DFT results

Formula  Case  Theory  Remark  Mean metal–ligand bond distance ⟨d⟩ in metal layer 7 numbered from the positive polar face [angstrom]  Mean metal–ligand bond distance ⟨d⟩ in metal layer 8 numbered from the positive polar face [angstrom]
free-standing (011) slab of polar orthorhombic (Pca21) Hf0.5Zr0.5O2 with 8 cation layers  polar axis: c, cation order: alternating Hf/Zr planes, biaxial strain: +1.5%, adsorbates: none  r2SCAN+rVV10  not checked against measurements; it may have no barrier to the lower form; only metastable  2.135  2.087